Computed values

Compound, System, Theory, Remark, Result
bare Al(111), "ordered monolayer of the thiol C12H26S (R-SH → RS* + ½ H2, R = dodecyl)", BEEF-vdW on rev-vdW-DF2 geometries, "not checked against measurements; a thicker slab binds a little more weakly; a small difference, which magnifies errors", "reaction energy per added molecule (on going from 3.63 to 4.15 per nm², negative if favourable) -1.5 eV; reaction energy per added molecule (on going from 4.15 to 4.84 per nm², negative if favourable) -0.3 eV"
bare (1-102)-oriented α-Al2O3 substrate, "ordered monolayer of the carboxylic acid C5H10O2 (R-COOH → RCOO* + H*, R = butyl, H* on a surface anion)", r²SCAN+rVV10 on rev-vdW-DF2 geometries, "not checked against measurements; a small difference, which magnifies errors", "reaction energy per added molecule (on going from 2.74 to 4.11 per nm², negative if favourable) -3.5 eV"
clean tantalum (110) surface, "ordered monolayer of the carboxylic acid C13H23F3O2 (R-COOH → RCOO* + ½ H2, R = 12,12,12-trifluorododecyl)", BEEF-vdW on rev-vdW-DF2 geometries, "not checked against measurements; a small difference, which magnifies errors; at one density or more, a carboxylate has bent over, and binds through its carbon too", "reaction energy per added molecule (on going from 3.26 to 3.72 per nm², negative if favourable) -1.6 eV; reaction energy per added molecule (on going from 3.72 to 4.35 per nm², negative if favourable) -2.9 eV"
clean (101) facet of anatase-phase TiO2, "ordered monolayer of the phosphonic acid C12H24F3O3P (R-PO(OH)2 → RPO3H* + H*, R = 12,12,12-trifluorododecyl, H* on a surface anion)", r²SCAN+rVV10 on rev-vdW-DF2 geometries, "not checked against measurements; a small difference, which magnifies errors; at one density or more, protons moved, so the layer isn't quite the equation's product", "reaction energy per added molecule (on going from 3.45 to 3.88 per nm², negative if favourable) -2.5 eV"
H-saturated diamond(111) with a single H bonded to each surface C atom, "ordered monolayer of the alkyne C10H18 (C-H* + R-C≡CH → C-CH=CHR*, R = octyl)", optB88-vdW on rev-vdW-DF2 geometries, "not checked against measurements; a small difference, which magnifies errors", "reaction energy per added molecule (on going from 3.65 to 4.56 per nm², negative if favourable) -2.3 eV; reaction energy per added molecule (on going from 4.56 to 5.21 per nm², negative if favourable) -2.0 eV"
bare AlN(10-10) surface, "ordered monolayer of the amine C12H27N (R-NH2 → RNH2*, R = dodecyl)", BEEF-vdW on rev-vdW-DF2 geometries, "not checked against measurements; a small difference, which magnifies errors; at one density or more, protons moved, so the layer isn't quite the equation's product", "reaction energy per added molecule (on going from 2.59 to 3.24 per nm², negative if favourable) -2.7 eV; reaction energy per added molecule (on going from 3.24 to 4.32 per nm², negative if favourable) -2.4 eV"
bare NiAl(110), "ordered monolayer of the carboxylic acid C12H24O3 (R-COOH → RCOO* + ½ H2, R = 11-hydroxyundecyl)", rev-vdW-DF2, "not checked against measurements; a small difference, which magnifies errors", "reaction energy per added molecule (on going from 3.46 to 4.33 per nm², negative if favourable) -2.6 eV"
clean titanium (0001) surface, "ordered monolayer of the amine C6H7N (R-NH2 → RNH2*, R = phenyl)", BEEF-vdW on rev-vdW-DF2 geometries, "not checked against measurements; r2SCAN+rVV10's magnetism here may be an artefact; a small difference, which magnifies errors; at one density or more, not every molecule is bonded to the surface; at one density or more, a ring has leant over, and binds through its carbons; at one density or more, without spin, though the layer may be magnetic", "reaction energy per added molecule (on going from 3.37 to 3.85 per nm², negative if favourable) -0.5 eV; reaction energy per added molecule (on going from 3.85 to 4.49 per nm², negative if favourable) -0.5 eV"